Computed values

At the HSE06 level, TaW2Mo5 (P42/mmc) (remark: doubtful: it includes the strain energy of another functional's geometry) shows an enthalpy of formation of -0.1 eV per atom. At the PBEsol level, Fe3Co3Cu4 (P3m1, #156) shows an enthalpy of formation of 0.1 eV per atom. At the LDA level, CoAg2Cu (P4/mmm, #123) (remark: doubtful: it includes the strain energy of another functional's geometry) shows an enthalpy of formation of 0.3 eV per atom. At the r2SCAN level, Fe3Pd4 (R3, #146) shows an enthalpy of formation of -0.1 eV per atom. According to r2SCAN, La3O8 (P-62m, #189) has an enthalpy of formation of -1.5 eV per atom. At the MACE-MPA-0 (machine-learned potential) level, Cr2Pd3Pt3 (Fmmm, #69) (remark: not the ground state) shows an enthalpy of formation of -0.2 eV per atom. According to SOGGA11, Hg6ZnCd5Se4Te8 (Fmm2, #42) has an enthalpy of formation of -0.4 eV per atom. At the PBEsol+D3(BJ) level, Li2SiSe2S (Cmc21, #36) (remark: doubtful: it includes the strain energy of another functional's geometry) shows an enthalpy of formation of -0.9 eV per atom.